Simulation summary

revPBE run on simple cubic Ge (Pm-3m) finished: computed band gap = 0.0 eV
PBEsol run on Li2FeO3 (C2/m) finished: formation energy = -1.8 eV atom⁻¹
PBEsol run on Ti3AlO6 (R3) finished: lattice parameter a = 4.991 Å, lattice parameter c = 13.66 Å, mass density = 4.504 g/cm^3, average nearest-neighbor distance = 1.937 Å
PBEsol run on TiMoCo2Si2 (Pmc21), P = 4 GPa finished: cell volume per atom = 12 Å³/atom